DFT results

1T-PtSe₂-monolayer-supported Pt3 cluster, lowest-energy 3D or upright configuration by r2SCAN+rVV10 -> shortest Pt-Pt distance within the cluster 2.45 Å, shortest distance to a surface Se atom 2.34 Å, net Bader charge on the cluster -0.18 e, net Hirshfeld spin moment on the cluster 0.0 μB, adhesion energy against the free cluster frozen in this shape (positive if bound) 3.81 eV
Pt_2 on bare Si(100)-p(2×2) featuring buckled surface dimers, no passivation, minimum-energy geometry found, adsorbate–surface reaction allowed by r2SCAN+rVV10 (remark: an atom lies within the surface; it reacts with the surface, and a lower structure may well be missing) -> shortest Pt-Pt distance within the cluster 2.93 Å, net Bader charge on the cluster -2.67 e, adhesion energy against the free cluster frozen in this shape (positive if bound) 10.77 eV